{"formula": "VTa₂TiSi₈", "sg": "C2", "case": "neutral Si monovacancy (next to 2 Si, 4 Ta and 2 Ti), 36-atom cell", "xc": "DFT (r2SCAN)", "average outward relaxation of the first-neighbor shell around the defect [Å]": -0.081, "largest host-atom relaxation distance [Å]": 0.451}